Calculated properties

DFT (r2SCAN) gives Sc4Mg23 [#216] a magnetic moment per atom of 0.00 μB per atom.
DFT (r2SCAN) predicts that Ti2VCN2 [#139] has a magnetic moment per atom of 0.00 μB per atom.
r2SCAN+rVV10 predicts that Ac4TeSeS4 [#164] has a magnetic moment per atom of 0.00 μB per atom.
DFT (r2SCAN) predicts that Sc3Al2N2 [#166] has a magnetic moment per atom of 0.00 μB per atom.
DFT (r2SCAN) predicts that Cs2Ba2TiNb2O10 [#38] has a magnetic moment per atom of 0.00 μB per atom.
r2SCAN+U predicts that Ni37Os2O40 [#2] has a magnetic moment per atom of 0.03 μB per atom.
DFT (PBEsol) gives TiSn2O4 [#135] a magnetic moment per atom of 0.00 μB per atom.
DFT (r2SCAN) gives NbNiAg [#129] a magnetic moment per atom of 0.00 μB per atom.